First-principles data

tetragonal AuCsBr₃ (I4/mmm, tetragonal), in the CsAuI₃ lattice by DFT-r2SCAN → calculated lowest direct bandgap 1.367 eV [lab value: unstrained AuCsBr3 (distorted perovskite, I4/mmm): optical gap 1.6 eV (optical reflectivity)]